Calculated properties

| Compound | Case | Theory | Remark | Result |
|---|---|---|---|---|
| surface reaction CO2(a) → CO(a) + O(a) on Ir(111) at a pre-existing CO coverage of 3.9 nm⁻² | 1.03 nm² cell | rev-vdW-DF2 | this method missed its lab check on clean surfaces' barriers | energy barrier for the surface reaction from the adsorbed initial state 0.75 eV; Ea of the reverse step, with the products adsorbed apart as the reference 1.27 eV; saddle-point energy with respect to the gaseous reactant 0.57 eV; difference in gas-referenced transition-state energy between the covered and clean surfaces (covered − clean) 0.25 eV |
| the reaction HCHO* → CH2* + O* on Mo(110) precovered with 10.7 F per nm² | 1.12 nm² cell | RPBE//rev-vdW-DF2 | the layer rearranges into a higher form than its reference, and a lower one may exist; the layer has a lower arrangement that the search missed | energy barrier for the surface reaction from the adsorbed initial state 0.53 eV; Ea of the reverse step, with the products adsorbed apart as the reference 1.81 eV |